formula	system	method	remark	net potential-energy increase ΔEp after 36.9 fs [eV]	net potential-energy increase ΔEp after 40.2 fs [eV]	net potential-energy increase ΔEp after 78.7 fs [eV]	net potential-energy increase ΔEp after 180.7 fs [eV]	net potential-energy increase ΔEp after 297.7 fs [eV]	net potential-energy increase ΔEp after 378.7 fs [eV]
p(2×2)-reconstructed clean Si(100) with buckled dimers	one impact of a neutral 25 eV Ar atom, incidence along the surface normal, impact parameter 1.79 Å with respect to first-layer Si and 0.84 Å with respect to Si at 1.4 Å depth, surface temperature 0 K, depth counted downward from the top host atom	r²SCAN molecular dynamics	one trajectory, not a mean	8.86	8.96	12.92	16.39	12.96	9.27